Relaxed structures from a DFT study of these cases:
- dicobalt hexacarbonyl tert-butylacetylene adsorbed on a full inhibitor layer of (dimethylamino)trimethylsilane (bound by SiMe3(NMe2) + H* → SiC3H9* + C2H7N; 0.7 per nm²) on methylated amorphous SiO2 (a model of SiOCH), with 2.8 Si-CH3 and 1.4 OH per nm²
- the reaction CCTBA → Co2(CO)5(C6H10)* + CO (CCTBA = dicobalt hexacarbonyl tert-butylacetylene) at a full inhibitor layer of (dimethylamino)trimethylsilane (bound by SiMe3(NMe2) + H* → SiC3H9* + C2H7N; 0.7 per nm²) on methylated amorphous SiO2 (a model of SiOCH), with 2.8 Si-CH3 and 1.4 OH per nm²

They can include metastable forms and reference structures, such as a clean host or a free molecule. Learned potentials proposed many of the starting structures, and made any amorphous part.

A slab (C19Co2H38O62Si30), relaxed in r2SCAN+rVV10 with the first 34 atoms held:
151
Lattice="12.0481 0 0 -0.1842 12.0409 0 0 0 30" pbc="T T F"
H 6.495 8.504 6
H 1.397 2.37 6.221
H 5.891 4.253 6.189
H 11.44 11.547 6.235
O 0.269 11.591 6.618
O 0.771 2.226 6.933
O 8.161 3.645 7.092
H 10.633 4.226 7.212
Si 6.606 3.958 7.436
Si 6.571 8.685 7.449
Si 0.771 0.764 7.654
O 7.192 10.182 7.744
H 2.94 4.14 7.884
Si 9.444 3.98 8.027
O 5.941 2.668 8.148
O 7.549 7.546 8.092
O 5.076 8.57 8.086
O 2.237 0.405 8.21
O 6.488 5.182 8.481
O 9.145 0.083 8.704
O 11.695 0.874 8.784
O 9.067 5.368 8.81
O 3.884 10.753 8.875
O 9.703 2.679 8.951
Si 7.654 6.183 8.968
Si 7.948 10.878 9.001
Si 3.326 0.06 9.346
Si 10.2 1.178 9.301
Si 4.285 9.267 9.312
O 8.806 9.659 9.647
O 2.968 8.441 9.835
O 6.863 11.426 10.101
O 5.329 9.28 10.562
O 2.308 11.819 10.685
Si 3.019 4.299 9.331
O 3.028 5.894 9.469
O 4.474 1.161 9.663
Si 5.368 2.512 9.666
O 4.384 3.74 9.993
O 1.802 3.604 10.149
O 7.313 6.462 10.514
Si 2.851 7.023 10.58
O 6.552 2.626 10.786
O 10.339 1.09 10.905
Si 9.202 9.492 11.214
O 1.409 6.781 11.285
O 10.671 10.062 11.491
O 11.741 3.258 11.559
O 4.13 7.042 11.592
Si 1.312 3.317 11.669
O 9.036 7.975 11.711
Si 7.084 11.472 11.715
Si 10.48 2.328 11.94
O 9.051 3.15 11.876
Si 7.701 7.084 11.945
Si 4.987 8.395 11.92
O 7.943 0.846 12.045
Si 7.585 2.411 12.018
Si 2.022 0.295 12.138
O 8.154 10.343 12.093
O 1.987 1.929 12.206
O 0.341 11.825 12.374
O 6.426 7.946 12.507
O 1.717 4.573 12.643
Si 1.179 6.118 12.757
Si 11.423 10.618 12.809
O 5.851 11.303 12.756
O 4.039 9.256 12.908
O 8.055 5.954 13.012
O 0.237 9.349 13.314
O 2.787 11.629 13.253
O 10.77 1.819 13.433
O 11.73 6.104 13.38
O 7.035 2.756 13.5
H 9.242 3.889 13.725
O 1.949 7.193 13.722
O 10.386 11.261 13.893
Si 3.37 10.287 13.962
Si 1.133 8.476 14.347
H 7.11 9.143 14.374
Si 5.982 11.255 14.42
Si 10.293 0.718 14.519
O 9.179 4.263 14.614
Si 8.532 5.767 14.564
H 8.295 10.398 14.671
O 8.73 1.025 14.801
O 3.929 3.183 14.809
Si 7.346 1.896 14.884
O 2.261 9.516 14.86
C 7.29 10.068 14.923
O 6.214 0.73 14.957
Si 11.332 6.456 14.962
O 9.746 6.791 14.958
O 4.531 10.73 15.006
C 2.973 2.648 15.073
H 6.212 5.598 15.34
O 0.098 7.828 15.404
H 6.926 7.181 15.634
C 7.118 6.107 15.671
H 11.479 4.134 15.767
O 11.112 0.884 15.879
H 7.231 9.844 15.986
H 0.9 5.061 16.133
C 11.857 5.103 16.091
H 6.325 3.554 16.35
C 7.181 2.883 16.415
H 8.071 3.464 16.64
H 7.309 5.853 16.712
O 4.552 7.261 16.897
C 4.643 8.406 16.917
H 11.297 10.034 16.9
H 9.565 10.339 17.017
H 11.499 5.297 17.105
H 6.998 2.195 17.239
Co 4.518 10.131 17.313
H 6.994 11.551 17.272
H 4.858 1.908 17.37
Si 11.01 0.375 17.462
H 3.344 1.022 17.481
C 10.536 10.579 17.462
H 1.398 0.467 17.728
C 2.79 10.095 17.697
C 6.142 11.151 17.8
H 8.631 0.925 17.925
O 1.699 9.952 18.021
C 4.08 1.581 18.058
C 0.548 0.902 18.249
H 0.649 1.99 18.205
C 9.598 1.223 18.33
H 9.672 2.311 18.268
O 8.001 7.91 18.378
H 3.591 2.462 18.482
H 10.536 10.181 18.48
C 5.084 11.545 18.51
C 7.214 8.666 18.721
C 4.673 0.711 19.175
H 0.601 0.597 19.296
H 6.612 1.723 19.255
Co 6.027 9.889 19.264
H 9.604 0.948 19.389
H 2.626 11.763 19.717
C 5.768 1.5 19.908
C 3.592 0.32 20.182
C 4.713 9.108 20.175
H 5.356 2.445 20.27
H 3.131 1.216 20.603
C 7.006 10.567 20.568
O 3.837 8.618 20.723
H 6.141 0.947 20.769
H 3.84 11.782 21
O 7.683 10.975 21.395

A slab (C18Co2H38O61Si30), relaxed in r2SCAN+rVV10 with the first 34 atoms held:
149
Lattice="12.0481 0 0 -0.1842 12.0409 0 0 0 30" pbc="T T F"
H 6.495 8.504 6
H 1.397 2.37 6.221
H 5.891 4.253 6.189
H 11.44 11.547 6.235
O 0.269 11.591 6.618
O 0.771 2.226 6.933
O 8.161 3.645 7.092
H 10.633 4.226 7.212
Si 6.606 3.958 7.436
Si 6.571 8.685 7.449
Si 0.771 0.764 7.654
O 7.192 10.182 7.744
H 2.94 4.14 7.884
Si 9.444 3.98 8.027
O 5.941 2.668 8.148
O 7.549 7.546 8.092
O 5.076 8.57 8.086
O 2.237 0.405 8.21
O 6.488 5.182 8.481
O 9.145 0.083 8.704
O 11.695 0.874 8.784
O 9.067 5.368 8.81
O 3.884 10.753 8.875
O 9.703 2.679 8.951
Si 7.654 6.183 8.968
Si 7.948 10.878 9.001
Si 3.326 0.06 9.346
Si 10.2 1.178 9.301
Si 4.285 9.267 9.312
O 8.806 9.659 9.647
O 2.968 8.441 9.835
O 6.863 11.426 10.101
O 5.329 9.28 10.562
O 2.308 11.819 10.685
Si 3.02 4.297 9.332
O 3.027 5.892 9.471
O 4.475 1.161 9.663
Si 5.369 2.512 9.665
O 4.387 3.741 9.993
O 1.807 3.596 10.151
O 7.314 6.462 10.514
Si 2.85 7.023 10.58
O 6.558 2.624 10.779
O 10.343 1.092 10.906
Si 9.203 9.493 11.214
O 1.408 6.781 11.284
O 10.669 10.07 11.488
O 11.746 3.259 11.563
O 4.13 7.043 11.592
Si 1.318 3.315 11.673
O 9.041 7.975 11.709
Si 7.082 11.47 11.716
Si 10.485 2.329 11.943
O 9.055 3.148 11.879
Si 7.706 7.084 11.944
Si 4.99 8.394 11.92
O 7.944 0.843 12.045
Si 7.588 2.409 12.013
Si 2.028 0.294 12.141
O 8.151 10.339 12.092
O 1.987 1.926 12.216
O 0.35 11.817 12.386
O 6.429 7.945 12.505
O 1.726 4.574 12.64
Si 1.182 6.116 12.756
Si 11.419 10.618 12.812
O 5.851 11.3 12.759
O 4.049 9.254 12.915
O 8.059 5.955 13.012
O 0.216 9.338 13.319
O 2.802 11.63 13.251
O 10.778 1.82 13.437
O 11.737 6.095 13.386
O 7.026 2.756 13.49
H 9.238 3.894 13.73
O 1.951 7.197 13.716
O 10.379 11.266 13.89
Si 3.373 10.287 13.961
Si 1.128 8.474 14.344
H 7.125 9.147 14.353
Si 5.987 11.252 14.423
Si 10.291 0.722 14.521
O 9.168 4.266 14.62
Si 8.532 5.775 14.565
H 8.3 10.405 14.674
O 8.731 1.043 14.802
O 2.252 9.523 14.845
Si 7.34 1.904 14.877
C 7.297 10.064 14.918
O 6.218 0.728 14.954
Si 11.336 6.451 14.967
O 9.752 6.794 14.954
O 4.532 10.725 15.017
H 6.207 5.654 15.335
O 0.106 7.82 15.41
H 6.956 7.215 15.645
C 7.124 6.136 15.671
H 11.455 4.134 15.782
O 11.106 0.873 15.887
H 7.234 9.825 15.978
C 11.841 5.1 16.105
H 0.884 5.046 16.158
H 6.293 3.592 16.281
C 7.139 2.912 16.389
H 8.025 3.487 16.637
H 7.305 5.869 16.711
O 4.539 7.253 16.876
C 4.632 8.401 16.873
H 11.254 10.021 16.933
H 9.516 10.318 16.964
H 4.752 1.838 17.129
H 11.475 5.302 17.114
H 6.912 2.242 17.216
Co 4.501 10.126 17.209
H 3.222 0.999 17.317
H 6.961 11.524 17.267
Si 10.936 0.361 17.466
C 10.463 10.564 17.454
C 2.781 10.083 17.61
C 6.071 11.146 17.747
H 8.544 0.943 17.819
C 3.979 1.575 17.849
H 1.311 0.44 17.863
O 1.694 9.96 17.959
H 9.59 2.302 18.235
H 3.518 2.491 18.225
C 0.434 0.877 18.334
C 9.494 1.214 18.275
H 0.543 1.964 18.311
C 4.993 11.571 18.413
O 7.736 7.833 18.52
H 10.415 10.171 18.473
C 6.966 8.634 18.792
C 4.567 0.761 19.013
H 6.515 1.764 19.093
Co 5.816 9.93 19.233
H 9.444 0.923 19.329
H 0.425 0.56 19.379
H 2.541 11.797 19.605
C 5.647 1.587 19.728
C 3.481 0.413 20.03
H 5.235 2.555 20.023
C 4.458 9.232 20.144
H 2.984 1.322 20.376
C 6.773 10.635 20.515
H 5.99 1.082 20.632
O 3.556 8.78 20.681
H 3.734 11.953 20.896
O 7.429 11.068 21.347

A slab (C18Co2H38O61Si30), relaxed in r2SCAN+rVV10 with the first 34 atoms held:
149
Lattice="12.0481 0 0 -0.1842 12.0409 0 0 0 30" pbc="T T F"
H 6.495 8.504 6
H 1.397 2.37 6.221
H 5.891 4.253 6.189
H 11.44 11.547 6.235
O 0.269 11.591 6.618
O 0.771 2.226 6.933
O 8.161 3.645 7.092
H 10.633 4.226 7.212
Si 6.606 3.958 7.436
Si 6.571 8.685 7.449
Si 0.771 0.764 7.654
O 7.192 10.182 7.744
H 2.94 4.14 7.884
Si 9.444 3.98 8.027
O 5.941 2.668 8.148
O 7.549 7.546 8.092
O 5.076 8.57 8.086
O 2.237 0.405 8.21
O 6.488 5.182 8.481
O 9.145 0.083 8.704
O 11.695 0.874 8.784
O 9.067 5.368 8.81
O 3.884 10.753 8.875
O 9.703 2.679 8.951
Si 7.654 6.183 8.968
Si 7.948 10.878 9.001
Si 3.326 0.06 9.346
Si 10.2 1.178 9.301
Si 4.285 9.267 9.312
O 8.806 9.659 9.647
O 2.968 8.441 9.835
O 6.863 11.426 10.101
O 5.329 9.28 10.562
O 2.308 11.819 10.685
Si 3.019 4.297 9.332
O 3.024 5.892 9.469
O 4.474 1.161 9.663
Si 5.368 2.512 9.666
O 4.387 3.742 9.992
O 1.806 3.596 10.151
O 7.313 6.461 10.514
Si 2.85 7.023 10.579
O 6.556 2.624 10.781
O 10.34 1.092 10.906
Si 9.202 9.492 11.214
O 1.408 6.783 11.284
O 10.669 10.064 11.492
O 11.744 3.259 11.562
O 4.131 7.04 11.589
Si 1.316 3.315 11.673
O 9.037 7.974 11.71
Si 7.083 11.47 11.715
Si 10.483 2.329 11.942
O 9.053 3.149 11.879
Si 7.701 7.084 11.945
Si 4.987 8.393 11.919
O 7.944 0.843 12.047
Si 7.587 2.409 12.015
Si 2.023 0.294 12.139
O 8.152 10.34 12.093
O 1.985 1.926 12.216
O 0.342 11.821 12.377
O 6.425 7.945 12.506
O 1.722 4.575 12.641
Si 1.18 6.118 12.756
Si 11.419 10.619 12.812
O 5.85 11.299 12.755
O 4.038 9.252 12.907
O 8.053 5.957 13.016
O 0.226 9.346 13.321
O 2.788 11.625 13.252
O 10.774 1.821 13.437
O 11.733 6.1 13.382
O 7.028 2.756 13.494
H 9.235 3.893 13.733
O 1.949 7.195 13.718
O 10.381 11.265 13.893
Si 3.369 10.284 13.959
Si 1.13 8.475 14.347
H 7.118 9.144 14.369
Si 5.981 11.252 14.419
Si 10.291 0.722 14.523
O 9.165 4.265 14.622
Si 8.53 5.774 14.568
H 8.295 10.403 14.682
O 8.73 1.04 14.806
Si 7.339 1.9 14.88
O 2.258 9.516 14.855
C 7.29 10.067 14.925
O 6.215 0.727 14.953
Si 11.335 6.453 14.964
O 9.75 6.793 14.956
O 4.53 10.723 15.005
H 6.209 5.648 15.354
O 0.103 7.823 15.409
C 7.127 6.134 15.681
H 6.957 7.213 15.653
H 11.444 4.136 15.783
O 11.11 0.879 15.886
H 7.222 9.838 15.987
H 0.892 5.032 16.121
C 11.849 5.099 16.095
H 6.292 3.578 16.297
C 7.142 2.902 16.397
H 8.027 3.48 16.642
H 7.317 5.87 16.721
O 4.555 7.253 16.921
C 4.636 8.399 16.923
H 11.253 10.031 16.919
H 9.518 10.336 16.991
H 11.51 5.308 17.112
H 4.776 1.876 17.237
H 6.925 2.227 17.222
Co 4.493 10.128 17.294
H 6.974 11.537 17.282
H 3.265 0.995 17.39
Si 10.955 0.371 17.467
C 10.477 10.576 17.46
C 2.761 10.092 17.658
H 1.336 0.456 17.844
H 8.566 0.955 17.841
C 6.105 11.154 17.795
C 4.003 1.575 17.943
O 1.666 9.956 17.973
H 9.616 2.314 18.248
C 0.461 0.892 18.32
C 9.521 1.227 18.289
H 0.566 1.979 18.29
H 3.518 2.47 18.338
O 7.921 7.923 18.47
H 10.45 10.18 18.479
C 5.032 11.568 18.471
C 7.137 8.691 18.793
C 4.602 0.747 19.091
H 6.533 1.778 19.163
H 9.479 0.936 19.343
Co 5.948 9.931 19.289
H 0.461 0.58 19.367
H 2.574 11.777 19.664
C 5.681 1.57 19.81
C 3.521 0.374 20.105
H 5.258 2.523 20.136
C 4.61 9.18 20.19
H 3.034 1.276 20.482
C 6.897 10.639 20.597
H 6.047 1.048 20.694
O 3.72 8.704 20.729
H 3.777 11.885 20.952
O 7.551 11.069 21.432
